Computed values

[PBEsol on HSE06 geometries] layer of (100)-oriented o-Hf0.5Zr0.5O2 with an amorphous Al2O3 underlayer, model's 20 O atoms bonded to one Al, one Hf and one Zr in the orthorhombic Hf0.5Zr0.5O2 in a stack (remark: atoms' shifts narrowly missed their lab check; one small model of the interface; the alloy is an ordered stand-in): mean initial-state O 1s binding-energy shift (relative to the mean line inside the orthorhombic Hf0.5Zr0.5O2) = -0.27 eV, lowest initial-state O 1s binding-energy shift (relative to the mean line inside the orthorhombic Hf0.5Zr0.5O2) = -0.62 eV, highest initial-state O 1s binding-energy shift (relative to the mean line inside the orthorhombic Hf0.5Zr0.5O2) = 0.21 eV
[DFT-r2SCAN] amorphous InGaZnO4 quenched at 270 K/ps, 15 non-hydroxyl O atoms (those within 4 Å of the defect) at interstitial H (charge +1; as a hydroxyl; nearest metals Ga at 2.3 Å, Zn at 2.5 Å, Zn at 2.7 Å, In at 2.8 Å and In at 3.5 Å) (remark: not checked against measurements; a learned potential made the glass; includes a lasting rearrangement of the glass; without the cell's charged background, about 0.2 eV higher per unit of positive charge): mean initial-state ΔEB(O 1s) relative to the same atoms with no defect = 0.07 eV
[DFT-r2SCAN] amorphous In-Zn oxide (In:Zn = 1:3), 10 non-hydroxyl O atoms (those within 4 Å of the defect) at interstitial H (charge -1; as a hydroxyl; nearest metals Zn at 2.3 Å, Zn at 2.4 Å, In at 2.7 Å, Zn at 2.7 Å and Zn at 2.8 Å) (remark: not checked against measurements; a learned potential made the glass; it may ionize in a larger cell; metals trap two of the electrons, and in HSE06 such forms are almost never as stable as charge +1; without the cell's charged background, about 0.2 eV higher per unit of positive charge): mean initial-state ΔEB(O 1s) relative to the same atoms with no defect = -0.18 eV
[DFT-r2SCAN] amorphous In-Ga oxide (In:Ga = 1:1), 13 non-hydroxyl O atoms (those within 4 Å of the defect) at interstitial H (charge +1; as a hydroxyl; nearest metals Ga at 2.4 Å, In at 2.7 Å, In at 2.8 Å, Ga at 3.1 Å and Ga at 3.3 Å) (remark: not checked against measurements; a learned potential made the glass; without the cell's charged background, about 0.2 eV higher per unit of positive charge): mean initial-state ΔEB(O 1s) relative to the same atoms with no defect = 0.08 eV
[DFT-r2SCAN] amorphous In-Ga oxide (In:Ga = 2:1), 12 O atoms (those within 4 Å of the defect) at an O vacancy holding one H (charge -1; as H on metal; the missing O was bonded to 2 In and 1 Ga; nearest metals In at 1.8 Å, In at 2.2 Å, Ga at 2.9 Å, Ga at 3.2 Å and Ga at 3.2 Å) (remark: not checked against measurements; a learned potential made the glass; it may ionize in a larger cell; metals trap two of the electrons, and in HSE06 such forms are almost never as stable as charge +1; without the cell's charged background, about 0.2 eV higher per unit of positive charge): mean initial-state ΔEB(O 1s) relative to the same atoms with no defect = 0.06 eV
[DFT-r2SCAN] amorphous In-Ga-Zn-O (In:Ga:Zn = 2:2:1), 12 non-hydroxyl O atoms (those within 4 Å of the defect) at interstitial H (charge -1; as a hydroxyl; nearest metals In at 2.6 Å, In at 2.8 Å, In at 2.9 Å, Ga at 3.0 Å and In at 3.1 Å) (remark: not checked against measurements; a learned potential made the glass; the structure isn't a minimum in HSE06; metals trap two of the electrons, and in HSE06 such forms are almost never as stable as charge +1; includes a lasting rearrangement of the glass; without the cell's charged background, about 0.2 eV higher per unit of positive charge): mean initial-state ΔEB(O 1s) relative to the same atoms with no defect = 0.04 eV
[PBEsol on r2SCAN geometries] orthorhombic Hf0.5Zr0.5O2 between W(001) electrodes with 6.0 more O per nm², model's 2 O atoms bonded to one Hf and one W in the orthorhombic Hf0.5Zr0.5O2 in a stack (remark: atoms' shifts narrowly missed their lab check; one small model of the interface; the stack has a lower, rebuilt form; the shift's zero is unsure by a few tenths of an eV): mean initial-state O 1s binding-energy shift (relative to the mean line 3 to 5.5 Å from the metal in the orthorhombic Hf0.5Zr0.5O2) = -0.08 eV, lowest initial-state O 1s binding-energy shift (relative to the mean line 3 to 5.5 Å from the metal in the orthorhombic Hf0.5Zr0.5O2) = -0.20 eV, highest initial-state O 1s binding-energy shift (relative to the mean line 3 to 5.5 Å from the metal in the orthorhombic Hf0.5Zr0.5O2) = 0.03 eV
[DFT-r2SCAN] amorphous In-Zn-O with In:Zn = 5:1, 11 O atoms (those within 4 Å of the defect) at an O vacancy holding one H (charge +1; as H on metal; the missing O was bonded to 1 In and 2 Zn; nearest metals In at 1.8 Å, Zn at 2.1 Å, Zn at 2.7 Å, In at 3.6 Å and In at 3.6 Å) (remark: not checked against measurements; a learned potential made the glass; without the cell's charged background, about 0.2 eV higher per unit of positive charge): mean initial-state ΔEB(O 1s) relative to the same atoms with no defect = 0.16 eV
[DFT-r2SCAN] amorphous In-Ga-Zn-O (In:Ga:Zn = 4:1:1), 13 O atoms (those within 4 Å of the defect) at an O vacancy (charge 0; the missing O was bonded to 3 In and 1 Zn; nearest metals In at 1.9 Å, In at 2.0 Å, In at 2.4 Å, Zn at 2.7 Å and Ga at 3.6 Å) (remark: not checked against measurements; a learned potential made the glass; it may ionize in a larger cell): mean initial-state ΔEB(O 1s) relative to the same atoms with no defect = 0.05 eV
[DFT-r2SCAN] amorphous In-Ga-Zn-O (In:Ga:Zn = 3:1:2), 11 non-hydroxyl O atoms (those within 4 Å of the defect) at interstitial H (charge -1; as a hydroxyl; nearest metals Ga at 2.4 Å, In at 2.6 Å, In at 2.7 Å, Zn at 3.3 Å and In at 3.6 Å) (remark: not checked against measurements; a learned potential made the glass; it may ionize in a larger cell; metals trap two of the electrons, and in HSE06 such forms are almost never as stable as charge +1; without the cell's charged background, about 0.2 eV higher per unit of positive charge): mean initial-state ΔEB(O 1s) relative to the same atoms with no defect = 0.00 eV
[DFT-r2SCAN] amorphous In-Ga-Zn-O (In:Ga:Zn = 5:1:6), 90 O atoms, defect-free, quenched sample 3 (remark: not checked against measurements; a learned potential made the glass): O 1s XPS binding energy shift from the all-O average (initial-state approximation, mean of the 8 sites bonded to 3 In and 1 Zn) = 0.15 eV, mean initial-state 1s binding energy of the 6 O atoms bound to 4 In minus that of all O atoms = 0.17 eV, site-averaged initial-state O 1s core-electron binding energy (CEBE) shift in the 1 In + 1 Ga + 2 Zn coordination environment (5 sites, zero at the mean of all O) = 0.40 eV, O 1s XPS binding energy shift from the all-O average (initial-state approximation, mean of the 4 sites bonded to 1 In and 2 Zn) = -0.34 eV, O 1s XPS binding energy shift from the all-O average (initial-state approximation, mean of the 11 sites bonded to 1 In and 3 Zn) = -0.02 eV, mean initial-state 1s binding energy of the 3 O atoms bound to 3 Zn minus that of all O atoms = -0.43 eV
[DFT-r2SCAN] amorphous In-Ga-Zn oxide (In:Ga:Zn = 1:3:6), 12 O atoms (those within 4 Å of the defect) at an O vacancy holding one H (charge +1; as H on metal; the missing O was bonded to 1 In, 1 Ga and 2 Zn; nearest metals Ga at 1.9 Å, Zn at 2.0 Å, Zn at 2.4 Å, In at 2.8 Å and Zn at 3.6 Å) (remark: not checked against measurements; a learned potential made the glass; without the cell's charged background, about 0.2 eV higher per unit of positive charge): mean initial-state ΔEB(O 1s) relative to the same atoms with no defect = 0.18 eV
[DFT-r2SCAN] amorphous In-Ga-Zn oxide (In:Ga:Zn = 2:1:1), 11 O atoms (those within 4 Å of the defect) at an O vacancy (charge +2; the missing O was bonded to 3 In; nearest metals In at 2.2 Å, In at 2.5 Å, Ga at 2.7 Å, Zn at 2.7 Å and Zn at 2.8 Å) (remark: not checked against measurements; a learned potential made the glass; includes a lasting rearrangement of the glass; without the cell's charged background, about 0.2 eV higher per unit of positive charge): mean initial-state ΔEB(O 1s) relative to the same atoms with no defect = 0.30 eV
[DFT-r2SCAN] amorphous In-Ga-Zn-O (In:Ga:Zn = 2:3:1), 13 O atoms (those within 4 Å of the defect) at interstitial H (charge -1; as H on metal; nearest metals In at 1.8 Å, Ga at 1.8 Å, Zn at 2.8 Å, Ga at 3.0 Å and In at 3.1 Å) (remark: not checked against measurements; a learned potential made the glass; usually not the lowest form at this charge; without the cell's charged background, about 0.2 eV higher per unit of positive charge): mean initial-state ΔEB(O 1s) relative to the same atoms with no defect = -0.22 eV
[DFT-r2SCAN] amorphous In-Ga-Zn-O (In:Ga:Zn = 1:1:2), 12 O atoms (those within 4 Å of the defect) at interstitial H (charge -1; as H on metal; nearest metals Zn at 1.7 Å, In at 1.9 Å, Zn at 3.2 Å, Ga at 3.3 Å and Ga at 3.3 Å) (remark: not checked against measurements; a learned potential made the glass; usually not the lowest form at this charge; without the cell's charged background, about 0.2 eV higher per unit of positive charge): mean initial-state ΔEB(O 1s) relative to the same atoms with no defect = -0.09 eV
[PBEsol on HSE06 geometries] amorphous Al2O3 film on amorphous InGa3Zn2O8, model's 4 O atoms bonded to two Ga and two Zn in the amorphous InGa3Zn2O8 in a stack (remark: atoms' shifts narrowly missed their lab check; one small model of the interface): mean initial-state O 1s core-level shift (CLS), referenced to the average BE inside the a-InGa3Zn2O8 = 0.29 eV, minimum initial-state O 1s core-level shift relative to the mean line inside the amorphous InGa3Zn2O8 = -0.07 eV, highest initial-state contribution to the oxygen 1s binding-energy shift relative to the mean line inside the a-InGa3Zn2O8 = 0.81 eV
[DFT-r2SCAN] amorphous In-Ga-Zn-O (In:Ga:Zn = 3:1:1), 19 non-hydroxyl O atoms (those within 4 Å of the defect) at an O vacancy holding two H (charge +2; as one H on metal and a hydroxyl; the missing O was bonded to 2 In and 2 Zn; nearest metals In at 2.0 Å, Zn at 2.2 Å, In at 2.4 Å, Zn at 2.7 Å and Zn at 3.1 Å) (remark: not checked against measurements; a learned potential made the glass; without the cell's charged background, about 0.2 eV higher per unit of positive charge): mean initial-state ΔEB(O 1s) relative to the same atoms with no defect = 0.18 eV
[PBEsol on HSE06 geometries] HfO2/SiO2 on Si0.75Ge0.25(001) strained to Si, model's 7 O atoms bonded to four Hf in the amorphous HfO2 in a stack (remark: atoms' shifts narrowly missed their lab check; one small model of the interface; the alloy is an ordered stand-in; includes this model's interface dipole): average initial-state O 1s core-level shift relative to the mean binding energy inside the amorphous SiO2 on the top surface of the channel = 0.12 eV, lowest O 1s binding energy shift in the initial-state approximation with respect to the average line position within the amorphous SiO2 on top of the channel = -0.25 eV, max ΔBE_initial(O 1s) vs. the interior average of a-SiO2 on the upper channel surface = 0.58 eV
[PBEsol on HSE06 geometries] layer of (100)-oriented o-Hf0.5Zr0.5O2 with an amorphous SiO2 underlayer, model's 26 O atoms bonded to one Hf, one Si and one Zr in the amorphous SiO2 in a stack (remark: atoms' shifts narrowly missed their lab check; one small model of the interface; the alloy is an ordered stand-in; includes this model's interface dipole): mean initial-state O 1s binding-energy shift (relative to the mean line inside the orthorhombic Hf0.5Zr0.5O2) = 0.01 eV, lowest initial-state O 1s binding-energy shift (relative to the mean line inside the orthorhombic Hf0.5Zr0.5O2) = -0.66 eV, highest initial-state O 1s binding-energy shift (relative to the mean line inside the orthorhombic Hf0.5Zr0.5O2) = 0.57 eV
[PBEsol on HSE06 geometries] HfO2 on (0001) GaN, model's 11 O atoms bonded to two Hf and one Ga in the amorphous HfO2 in a stack (remark: atoms' shifts narrowly missed their lab check; one small model of the interface): mean initial-state O 1s core-level shift (CLS), referenced to the average BE inside the a-HfO2 = 0.21 eV, minimum initial-state O 1s core-level shift relative to the mean line inside the amorphous HfO2 = -0.37 eV, highest initial-state contribution to the oxygen 1s binding-energy shift relative to the mean line inside the a-HfO2 = 0.61 eV
[PBEsol on HSE06 geometries] amorphous HfO2 film on amorphous In3GaZn2O8, model's 4 O atoms bonded to two Hf and one In in the amorphous HfO2 in a stack (remark: atoms' shifts narrowly missed their lab check; one small model of the interface; includes this model's interface dipole): mean initial-state O 1s core-level shift (CLS), referenced to the average BE inside the a-In3GaZn2O8 = -0.46 eV, minimum initial-state O 1s core-level shift relative to the mean line inside the amorphous In3GaZn2O8 = -0.62 eV, highest initial-state contribution to the oxygen 1s binding-energy shift relative to the mean line inside the a-In3GaZn2O8 = -0.29 eV
[PBEsol on HSE06 geometries] amorphous SiO2 on amorphous InGaZnO4, model's 9 O atoms bonded to one In, one Si and one Zn in the amorphous SiO2 in a stack (remark: atoms' shifts narrowly missed their lab check; one small model of the interface; includes this model's interface dipole): mean initial-state O 1s core-level shift (CLS), referenced to the average BE inside the a-InGaZnO4 = -0.34 eV, minimum initial-state O 1s core-level shift relative to the mean line inside the amorphous InGaZnO4 = -0.52 eV, highest initial-state contribution to the oxygen 1s binding-energy shift relative to the mean line inside the a-InGaZnO4 = -0.11 eV
[DFT-r2SCAN] amorphous In-Ga-Zn-O (In:Ga:Zn = 10:1:1), 10 O atoms (those within 4 Å of the defect) at an O vacancy (charge +2; the missing O was bonded to 3 In and 1 Zn; nearest metals Zn at 2.3 Å, In at 2.3 Å, In at 2.4 Å, In at 2.7 Å and Zn at 3.1 Å) (remark: not checked against measurements; a learned potential made the glass; without the cell's charged background, about 0.2 eV higher per unit of positive charge): mean initial-state ΔEB(O 1s) relative to the same atoms with no defect = 0.41 eV
[DFT-r2SCAN] amorphous Ga2O3, 14 O atoms (those within 4 Å of the defect) at an O vacancy holding one H (charge -1; as H on metal; the missing O was bonded to 3 Ga; nearest metals Ga at 1.3 Å, Ga at 1.8 Å, Ga at 2.5 Å, Ga at 3.0 Å and Ga at 3.1 Å) (remark: not checked against measurements; a learned potential made the glass; metals trap two of the electrons, and in HSE06 such forms are almost never as stable as charge +1; without the cell's charged background, about 0.2 eV higher per unit of positive charge): mean initial-state ΔEB(O 1s) relative to the same atoms with no defect = -0.06 eV